We ran r2SCAN+rVV10 on a free-standing (101) film of 7 cation layers cut from monoclinic (P21/c) Hf0.5Zr0.5O2 (Hf and Zr in alternate planes, bare) (remark: this method missed its lab check) and found that its cation interlayer relaxation Δd_1,2 vs. bulk (counted from the surface inward, top and bottom averaged) is -26.8 %, its cation interlayer relaxation Δd_2,3 vs. bulk (counted from the surface inward, top and bottom averaged) is 17.6 % and its cation interlayer relaxation Δd_3,4 vs. bulk (counted from the surface inward, top and bottom averaged) is -1.9 %.

When an M-phase (P21/c) HfO$_{2}$ (011) film with 8 layers of metal ions and vacuum on both sides (+1.5% in-plane biaxial strain, unpassivated) is calculated with r2SCAN+rVV10 (remark: this method missed its lab check), the cation interlayer relaxation Δd_1,2 vs. bulk (counted from the surface inward, top and bottom averaged) is -19.7 %, the cation interlayer relaxation Δd_2,3 vs. bulk (counted from the surface inward, top and bottom averaged) is 7.3 %, the cation interlayer relaxation Δd_3,4 vs. bulk (counted from the surface inward, top and bottom averaged) is -4.0 % and the cation interlayer relaxation Δd_4,5 vs. bulk (counted from the surface inward, top and bottom averaged) is 2.2 %.

When a vacuum-separated ZrO$_{2}$ (101) slab containing 8 cation planes and constructed from the nonpolar orthorhombic structure (space group Pbcn) (Miller indices referred to a 5.0 × 5.6 × 5.2 Å cell, 3 H$_{2}$O adsorbed per 41 Å² surface cell on each side) is calculated with r2SCAN+rVV10 (remark: not checked against measurements; the Pbcn crystal isn't quite a minimum), the cation interlayer relaxation Δd_1,2 vs. bulk (counted from the surface inward, top and bottom averaged) is -14.5 %, the cation interlayer relaxation Δd_2,3 vs. bulk (counted from the surface inward, top and bottom averaged) is 10.9 %, the cation interlayer relaxation Δd_3,4 vs. bulk (counted from the surface inward, top and bottom averaged) is -11.6 % and the cation interlayer relaxation Δd_4,5 vs. bulk (counted from the surface inward, top and bottom averaged) is 10.4 %.